First-principles data

DFT-PBEsol run on MnFeNi2 [P4/mmm, #123], -1% (001) biaxial strain finished: mean atomic volume = 11 Å^3/atom
DFT-PBE run on PrCrSb3 [Pbcm, #57] (remark: 4f levels left out) finished: computed band gap on the k-point mesh, which may exceed the true gap (0 if below 0.1 eV) = 0.00 eV
DFT-PBE run on MgGaP2C2 [Pmm2] (remark: doubtful) finished: electronic DOS in a window of about ±0.2 eV centered on the Fermi energy = 0.272 states/eV per atom
rev-vdW-DF2 run on TaWTe4 [P-6m2, #187] finished: mean atomic volume = 26 Å^3/atom